Simulation summary

BeCuSb in R-3m by PET-OMAD-S (machine-learned potential) -> lowest optical phonon at the zone centre (negative if imaginary) 40.92 cm⁻¹
ordered PbSe₀.₆Te₀.₄ in Immm by MACE-MPA-0 (machine-learned potential) -> lowest optical phonon at the zone centre (negative if imaginary) -31.22 cm⁻¹
V4N3 in I4/mmm by DFT-PBEsol -> lowest optical phonon at the zone centre (negative if imaginary) 148.0 cm⁻¹
NiPtGeSi in Pmm2 by DFT-PBEsol -> lowest optical phonon at the zone centre (negative if imaginary) 126.7 cm⁻¹
AuPdRhZr in Pmmm, -0.8% strain applied along the [010] axis by DFT-r2SCAN -> lowest optical phonon at the zone centre (negative if imaginary) 112.7 cm⁻¹
V2AlC MAX phase in P63/mmc, +4.5% uniaxial strain along [1-100] by DFT-PBEsol -> lowest optical phonon at the zone centre (negative if imaginary) 109.2 cm⁻¹
NiAu3 in P4/mmm by MACE-MPA-0 (machine-learned potential) -> lowest optical phonon at the zone centre (negative if imaginary) 60.26 cm⁻¹
Pd₃CdMgSi in R3m, +1.6% [11̄00] uniaxial strain, lateral dimensions fixed by MACE-MPA-0 (machine-learned potential) -> lowest optical phonon at the zone centre (negative if imaginary) -39.07 cm⁻¹
InAgMg₂Se₄ in I4̄2m, (100) biaxial strain, ε = +1.5% by DFT-HSE06 -> lowest optical phonon at the zone centre (negative if imaginary) 50.01 cm⁻¹
GaInPAs in P3m1, (101̄0) biaxial strain, ε = -0.8% by GFN1-xTB (tight binding) -> lowest optical phonon at the zone centre (negative if imaginary) 24.45 cm⁻¹
HgCu₂SiS₄ in Pc, [001]–[010] shear strain: +3% by DFT-PBEsol -> lowest optical phonon at the zone centre (negative if imaginary) 37.79 cm⁻¹
VCu₃S₃Te in R3m by LDA+U -> lowest optical phonon at the zone centre (negative if imaginary) 78.98 cm⁻¹, mean electronic relative permittivity 7.807, long-wavelength refractive index (mean over directions) 2.794